Computed values

## CdTlGaSe2Te2 [C2], on the lattice of CdInGaSe2Te2
r²SCAN results
average nearest-neighbor distance ⟨dNN⟩: 2.555 Å
average of the 4 shortest interatomic distances from the Tl site: 2.775 Å

## Pt3Cu5 [R-3m]
r²SCAN results
average nearest-neighbor distance ⟨dNN⟩: 2.622 Å
cell parameter a: 5.362 Å
unit-cell edge length c: 12.70 Å
average of the 12 shortest interatomic distances from the Cu site: 2.651 Å

## NaCdIrH6 [F-43m], on the lattice of NaMgIrH6
r²SCAN results
average nearest-neighbor distance ⟨dNN⟩: 1.823 Å
average of the 12 shortest interatomic distances from the Cd site: 2.412 Å

## Y2Se3 [R-3c], on the lattice of La2Se3
r²SCAN results
average nearest-neighbor distance ⟨dNN⟩: 2.983 Å
average of the 6 shortest interatomic distances from the Y site: 3.009 Å

## Al4PAs3 [P-4m2], +3% biaxial strain in the (001) plane, other dimensions held
r²SCAN results
average nearest-neighbor distance ⟨dNN⟩: 2.478 Å
shortest As–neighbor distance in the first coordination shell: 2.497 Å
distance from arsenic to the furthest atom in its first coordination sphere: 2.499 Å

## Hg6S3SeTe2 [C2/m], on the lattice of Pb6S3SeTe2
GGA-PBEsol results
average nearest-neighbor distance ⟨dNN⟩: 2.695 Å
average of the 6 shortest interatomic distances from the Hg site: 3.042 Å

## TaNbMoNi [F-43m], on the lattice of TaNbMoRh
r²SCAN results
average nearest-neighbor distance ⟨dNN⟩: 2.764 Å
average of the 8 shortest interatomic distances from the Ni site: 2.764 Å

## RuAl3 [Cmcm], on the lattice of NiAl3
r²SCAN results
average nearest-neighbor distance ⟨dNN⟩: 2.474 Å
average of the 9 shortest interatomic distances from the Ru site: 2.495 Å

## LiCdInSe3 [Cm], +2.4% biaxial strain in the (001) plane, other dimensions held
r²SCAN results
average nearest-neighbor distance ⟨dNN⟩: 2.605 Å
shortest Se–neighbor distance in the first coordination shell: 2.563 Å
distance from selenium to the furthest atom in its first coordination sphere: 2.724 Å

## ScNiC2 [Amm2], on the lattice of LaNiC2
r²SCAN results
average nearest-neighbor distance ⟨dNN⟩: 1.859 Å
average of the 14 shortest interatomic distances from the Sc site: 2.938 Å

## CaCuO2 [P4/mmm], +2% uniaxial strain along [100], other dimensions held
r²SCAN results
average nearest-neighbor distance ⟨dNN⟩: 2.068 Å
shortest Ca–neighbor distance in the first coordination shell: 2.485 Å
distance from calcium to the furthest atom in its first coordination sphere: 2.515 Å

## Cd4Zn4S5Se3 [P3m1], on the lattice of Mg4Zn4S5Se3
r²SCAN results
average nearest-neighbor distance ⟨dNN⟩: 2.397 Å
average of the 4 shortest interatomic distances from the Cd site: 2.516 Å

## Nb2MoPt [P4/mmm], on the lattice of Nb2MoCu
r²SCAN results
average nearest-neighbor distance ⟨dNN⟩: 2.736 Å
average of the 14 shortest interatomic distances from the Pt site: 2.940 Å

## BaSrBiF [P4/nmm], on the lattice of BaCaBiF
r²SCAN results
average nearest-neighbor distance ⟨dNN⟩: 2.989 Å
average of the 8 shortest interatomic distances from the Sr site: 3.404 Å

## Sb4O7 [P-1], on the lattice of Bi4O7
r²SCAN results
average nearest-neighbor distance ⟨dNN⟩: 1.999 Å
Sb-site bond distance averaged over the first neighbor shell: 2.239 Å

## Ta2NbWRu2 [Cmmm], +3% uniaxial strain along [001], other dimensions held
r²SCAN results
average nearest-neighbor distance ⟨dNN⟩: 2.766 Å
shortest Ru–neighbor distance in the first coordination shell: 2.763 Å
distance from ruthenium to the furthest atom in its first coordination sphere: 3.283 Å